| Formula | Symmetry | Functional | Result |
|---|---|---|---|
| rhombohedral TiCe₃K₃S₈ | R3̄m | r2SCAN+rVV10 | EFG tensor eigenvalue Vzz for K -1.91 ×10²¹ V/m²; η of the EFG at K 0.22; absolute value of eQV_zz/h at the potassium nucleus 2.79 MHz; maximum potassium nuclear quadrupole resonance (NQR) frequency 1.41 MHz; EFG tensor eigenvalue Vzz for Ti -0.71 ×10²¹ V/m²; η of the EFG at Ti 0.00 |
| triclinic C₁₆H₂₄Br₄N₂Zn | P1 | r2SCAN+rVV10 | EFG tensor eigenvalue Vzz for Zn 1.94 ×10²¹ V/m²; η of the EFG at Zn 0.35; absolute value of eQV_zz/h at the zinc nucleus 5.72 MHz; maximum zinc nuclear quadrupole resonance (NQR) frequency 1.68 MHz |